Simulation summary

* β-Si$_3$N$_4$(0001) terminated with 6.0 Cl/nm² and 6.0 NH/nm², reaction MoCl5 → MoCl4(Cl)* + Cl* (in which the surface's Si-Cl bond parts, with what it took from the surface in brackets), 1.50 nm² supercell, gas pressure 10 Pa: transition-state theory on r2SCAN+rVV10 (remark: this method missed its lab check on sticking probabilities) common logarithm of the net per-site reaction rate in s⁻¹ at 150 °C, competition from other reactions ignored -19.1, common logarithm of the net per-site reaction rate in s⁻¹ at 250 °C, competition from other reactions ignored -15.6, common logarithm of the net per-site reaction rate in s⁻¹ at 350 °C, competition from other reactions ignored -13.2, common logarithm of the net per-site reaction rate in s⁻¹ at 450 °C, competition from other reactions ignored -11.6
* Ge(100)-(2×1) with H-Ge-Ge-H surface dimers (one H per dimer atom), reaction MoF6 → MoF5* + F*, 1.28 nm² supercell, gas pressure 10 Pa: transition-state theory on optB88-vdW//r2SCAN+rVV10 (remark: r2SCAN+rVV10 missed its lab check on sticking probabilities; a structure isn't fully relaxed; an electron probably moves on adsorption; its electronic state is in doubt; the product can fall back, so it assumes a further step that takes 1 s; with estimated vibrations) common logarithm of the net per-site reaction rate in s⁻¹ at 150 °C, competition from other reactions ignored -22.8, common logarithm of the net per-site reaction rate in s⁻¹ at 250 °C, competition from other reactions ignored -20.8, common logarithm of the net per-site reaction rate in s⁻¹ at 350 °C, competition from other reactions ignored -19.4, common logarithm of the net per-site reaction rate in s⁻¹ at 450 °C, competition from other reactions ignored -18.4
* bare Ru(10-10) surface, reaction MoO2Cl2 → MoOCl2* + O* at a full inhibitor layer of aniline (bound by aniline → C6H6N* + ½ H2; 3.3 per nm²), 0.92 nm² supercell, gas pressure 10 Pa: transition-state theory on optB88-vdW//r2SCAN+rVV10 (remark: not checked against measurements; an unconfirmed saddle; its electronic state is in doubt; r2SCAN+rVV10's magnetism here may be an artefact; the inhibitors move aside, over an unknown barrier; the product can fall back, so it assumes a further step that takes 1 s; with estimated vibrations) common logarithm of the net per-site reaction rate in s⁻¹ at 250 °C, competition from other reactions ignored 1.1, common logarithm of the net per-site reaction rate in s⁻¹ at 400 °C, competition from other reactions ignored -2.1, common logarithm of the net per-site reaction rate in s⁻¹ at 550 °C, competition from other reactions ignored -4.2
* bare W(110) surface, reaction [C5H7O2]* + MoCp2H2 → H* + [C5H7O2]MoH(C5H5)2* (MoCp2H2 = bis(cyclopentadienyl)dihydridomolybdenum) at a full inhibitor layer of acetylacetone (enol) (bound by Hacac → C5H7O2* + ½ H2; 2.7 per nm²), 1.48 nm² supercell, gas pressure 10 Pa: transition-state theory on rev-vdW-DF2//r2SCAN+rVV10 (remark: not checked against measurements; from a constrained structure, not a true saddle; the final products' energy is unknown; with estimated vibrations) common logarithm of the net per-site reaction rate in s⁻¹ at 150 °C, competition from other reactions ignored -61.1, common logarithm of the net per-site reaction rate in s⁻¹ at 250 °C, competition from other reactions ignored -49.6, common logarithm of the net per-site reaction rate in s⁻¹ at 350 °C, competition from other reactions ignored -41.8